DFT results

Formula & Space group & Case & Theory & Remark & Result \\
\hline
ThGa$_2$ & I4$_1$/amd & - & HSE06 + SOC & - & σ/τ at zero doping and T = 300 K 9.9 ×10¹⁸ per Ω m s; σ/τ at zero doping and T = 600 K 29 ×10¹⁸ per Ω m s; σ/τ at zero doping and T = 900 K 55 ×10¹⁸ per Ω m s \\
L10 NiCu & - & T = 300 K & r2SCAN & - & frequency at which the normalised accumulated lattice thermal conductivity reaches 50% 153 cm⁻¹; frequency at which the normalised accumulated lattice thermal conductivity reaches 90% 215 cm⁻¹ \\
SBN50 & P4/mmm & holes & HSE06 + SOC & - & Seebeck coefficient at 600 K and a carrier concentration of 1e+18 cm⁻³ 817 μV K⁻¹; Seebeck coefficient at 600 K and a carrier concentration of 1e+19 cm⁻³ 619 μV K⁻¹; Seebeck coefficient at 600 K and a carrier concentration of 1e+20 cm⁻³ 420 μV K⁻¹; Seebeck coefficient at 600 K and a carrier concentration of 1e+21 cm⁻³ 222 μV K⁻¹ \\
C$_4$H$_{10}$Hg$_2$O$_6$P$_2$ & P2$_1$/c & - & r2SCAN and r2SCAN+rVV10 & - & static dielectric constant 6.1 \\
CeY$_4$N$_5$ & I4/m & - & r2SCAN & - & F$_{vib}$(50 K) 52 meV atom⁻¹; F$_{vib}$(100 K) 50 meV atom⁻¹; F$_{vib}$(200 K) 40 meV atom⁻¹; F$_{vib}$(298 K) 21 meV atom⁻¹; F$_{vib}$(600 K) -76 meV atom⁻¹; F$_{vib}$(1000 K) -262 meV atom⁻¹ \\
RbNaMgP$_2$O$_7$ & Cmc2$_1$ & electrons & r2SCAN + SOC & - & Seebeck coefficient at 600 K and a carrier concentration of 1e+18 cm⁻³ -509 μV K⁻¹; Seebeck coefficient at 600 K and a carrier concentration of 1e+19 cm⁻³ -313 μV K⁻¹; Seebeck coefficient at 600 K and a carrier concentration of 1e+20 cm⁻³ -135 μV K⁻¹ \\
Ba$_6$TeSe$_2$S$_3$ & C2/m & - & r2SCAN+rVV10 & - & average on-site force constant of Ba 68 N/m; average on-site force constant of Te 74 N/m; average on-site force constant of Se 57 N/m; average on-site force constant of S 56 N/m \\
CdC$_7$H$_2$O$_6$·3H$_2$O & P1 & electrons & HSE06 + SOC & The electrons are so heavy that they may hop rather than move in bands, which the calculation assumes & Seebeck coefficient at 900 K and a carrier concentration of 1e+18 cm⁻³ -785 μV K⁻¹; Seebeck coefficient at 900 K and a carrier concentration of 1e+19 cm⁻³ -587 μV K⁻¹; Seebeck coefficient at 900 K and a carrier concentration of 1e+20 cm⁻³ -388 μV K⁻¹; Seebeck coefficient at 900 K and a carrier concentration of 1e+21 cm⁻³ -184 μV K⁻¹ \\